Calculations on the reaction NH2* → NH* + H* (ligand's decomposition on a metal; following NH3 → NH2* + H) on Mo(110) surface, no adsorbates or surface termination groups (1.12 nm² slab cell) with r²SCAN+rVV10 yield a d(N–H) at the TS (bond cleaved) of 1.27 angstrom and a lower bound on ν$_{imag}$ at the transition state of 1082 1/cm.
Calculations on the reaction Hf(NMe2)4 → HfC6H18N3* + C2H6N(H)* (in which the surface's O-H bond parts, with what it took from the surface in brackets; Hf(NMe2)4 = tetrakis(dimethylamido)hafnium) on hydroxylated m-HfO$_{2}$(-111) (2.3 terminal OH/nm², 2.3 bridging OH/nm²) (lateral cell area: 1.31 nm²) with r²SCAN+rVV10 yield a d$_{TS}$(N–H) of the bond formed in the reaction of 1.47 angstrom, a d$_{TS}$(O–H) of the bond cleaved in the reaction of 1.08 angstrom and a TS imaginary frequency (lower bound) of 282 1/cm.
With r²SCAN+rVV10, we obtain for the reaction N-AlMe(OiPr)* + NH2 → N-Al(OiPr)(CH2)* + NH3 (hydrogen abstraction by a radical; following N-H* + AlMe2(OiPr) → N-AlMe(OiPr)* + CH4; the grafted Al is bonded to one N and one NH2 of the surface) on AlN(10-10), with one NH2 on each top Al and one H on each top N (0.93 nm² cell) a TS bond length of the new N-H bond of 1.38 angstrom, a TS bond length of the scissile C-H bond of 1.25 angstrom and a lower bound on the magnitude of the TS imaginary frequency of 1075 1/cm.
With r²SCAN+rVV10, we obtain for the reaction O-SiH(NMe2)2* + NH2 → O-Si(NMe2)2* + NH3 (hydrogen abstraction by a radical; following O-H* + SiH(NMe2)3 → O-SiH(NMe2)2* + HNMe2; the grafted Si is bonded to one O of the surface) on (101) surface of α-cristobalite SiO$_{2}$ with 4.9 Q³ silanols per nm² (periodic cell with a 1.63 nm² cross section) a TS bond length of the new N-H bond of 1.62 angstrom, a TS bond length of the scissile Si-H bond of 1.57 angstrom and a lower bound on the magnitude of the TS imaginary frequency of 249 1/cm.
With r²SCAN+rVV10, we obtain for the reaction aniline → NHPh* + H* (by N-H scission) on clean (010) surface of orthorhombic NiSi (Pnma, b < a and b < c) (lateral cell area: 1.13 nm²) (remark: the slab has a lower form) a d$_{TS}$(N–H) of the bond cleaved in the reaction of 1.65 angstrom, a TS imaginary frequency (lower bound) of 572 1/cm and a ZPE contribution to the energy of the transition state measured from the separated reactants of -0.21 eV.
With r²SCAN+rVV10, we obtain for the reaction NH2* + H* → NH3(g) (recombinative desorption) at two neighbouring top atoms (Ga-NH2 and Ga-H) on otherwise H-passivated GaN(0001) slab in which one In replaces the nearest like top-layer atom not bonded to the reactive site (θ(H) = 3/4, in-plane cell area 1.05 nm²) a d(N–H) at the TS (bond formed) of 1.41 angstrom, a d(Ga–H) at the TS (bond cleaved) of 1.82 angstrom, a d(Ga–N) at the TS (bond cleaved) of 1.94 angstrom and a lower bound on ν$_{imag}$ at the transition state of 1206 1/cm.
With r²SCAN+rVV10, we obtain for the reaction N-SiH2(NEt2)* + N → N-SiH(NEt2)* + NH (hydrogen abstraction by a radical; following N-H* + SiH2(NEt2)2 → N-SiH2(NEt2)* + HNEt2; the grafted Si is bonded to one NH of the surface) on β-Si$_{3}$N$_{4}$(0001) (NH$_{2}$: 6.0/nm², NH: 6.0/nm²) (periodic cell with a 1.50 nm² cross section) a TS bond length of the new N-H bond of 1.33 angstrom, a TS bond length of the scissile Si-H bond of 1.75 angstrom and a lower bound on the magnitude of the TS imaginary frequency of 1251 1/cm.
With r²SCAN+rVV10, we obtain for the reaction N-GaMe2* + NH2 → N-GaMe(CH2)* + NH3 (hydrogen abstraction by a radical; following N-H* + GaMe3 → N-GaMe2* + CH4; the grafted Ga is bonded to one N and one NH2 of the surface) on GaN(10-10), with one NH2 on each top Ga and one H on each top N (0.99 nm² cell) a TS bond length of the new N-H bond of 1.38 angstrom, a TS bond length of the scissile C-H bond of 1.25 angstrom and a lower bound on the magnitude of the TS imaginary frequency of 1061 1/cm.
Calculations on the reaction NH3 → NH2* + H* on bare (0001) face of ruthenium (lateral cell area: 1.01 nm²) with r²SCAN+rVV10 yield a d$_{TS}$(N–H) of the bond cleaved in the reaction of 1.41 angstrom, a TS imaginary frequency (lower bound) of 1248 1/cm and a ZPE contribution to the energy of the transition state measured from the separated reactants of -0.07 eV.